With LDA, we obtain for the (112̄0) surface of CsICl₂ (space group R3̄m) (15.0 Å film) an avg. NN distance r_NN of 2.765 Å, a film thickness (nucleus to nucleus) of 12.27 Å and a shortest interatomic distance of 2.532 Å. Calculations on the (112̄0) surface of Li₂AlGa₂As (space group P3m1) (8.5 Å film) with PBE+D3(BJ) yield a D(E) averaged from about 0.2 eV below to about 0.2 eV above E_F of 0.152 states/eV per atom. With PBEsol+D3, we obtain for the (010) surface of SnSiO4 (space group Cmmm) (13.0 Å film) (remark: doubtful: it includes the strain energy of another functional's geometry) a specific surface energy of 1.50 J/m2. Calculations on the (010) surface of Ge₃SSeTe (space group Cm) (8.0 Å film) with PBEsol (remark: doubtful: it includes the strain energy of another functional's geometry) yield a specific surface energy of 0.30 J/m2.